DFT results

ordered NpAs0.25P0.75 (space group Im-3m) was studied in LDA (VWN), where its density of electronic states g(E) within roughly 0.4 eV on either side of the Fermi level equals 2.483 states/eV per atom, its degree of spin polarisation around EF equals 84.62 % and its largest local spin magnetic moment μ_spin equals 3.433 μ_B.
MnFe2Ni2 (space group R-3m) was studied in DFT (PBEsol), where its C13 equals 104.8 GPa, its C33 equals 420.7 GPa, its C44 equals 56.91 GPa, its largest local spin magnetic moment μ_spin equals 2.338 μ_B, its νH equals 0.355 and its polycrystalline longitudinal sound velocity equals 5.679 km/s.
Within r²SCAN+rVV10, Cd substituting for Ga (site 2 of 2) in β-Ga2Se3 (space group Cc) (1 in 20) is found to have a total spin moment per cell of 0.902 μ_B and a largest local spin magnetic moment μ_spin of 0.251 μ_B.
Ge substituting for Si (next to 3 Si, 5 Ta and 2 V) in Ta4V2Si5 (space group C2/c) (1 in 20) was studied in r²SCAN+SOC, where its density of electronic states g(E) within roughly 0.4 eV on either side of the Fermi level equals 0.506 states/eV per atom.
A Se atom occupying an O lattice site in spinel Mg2GeO4 (on 1 of 32 sublattice sites) was studied in DFT (PBEsol), where its calculated maximum gap around the Fermi energy equals 1.630 eV and its calculated energy gap between occupied and unoccupied states equals 1.630 eV. When Mg2GeO4 (spinel, Fd-3m) is measured, the optical gap is 5.1 eV (film, spectroscopic ellipsometry).
NbTa8 (space group I4/mmm) was studied in TPSS, where its density of electronic states g(E) within roughly 0.4 eV on either side of the Fermi level equals 1.351 states/eV per atom.
Within hybrid DFT (HSE06), TiTa2W8 (space group C2/m) is found to have a calculated bandgap energy of 0.0 eV.
YIn7P8 (space group P4/mmm) (dopants on mutually distant sites) was studied in hybrid DFT (HSE06) (remark: doubtful: it includes the strain energy of another functional's geometry), where its defect–defect interaction energy (negative if attractive) equals -0.035 eV.